Simulation summary

Crystal & Space group & Theory & Magnetic moment per atom [μB/atom] \\
\hline
SrAg2As2 & I4/mmm & r2SCAN & 0.00 \\
AgMgVO4 & Pnma & r²SCAN+rVV10 & 0.00 \\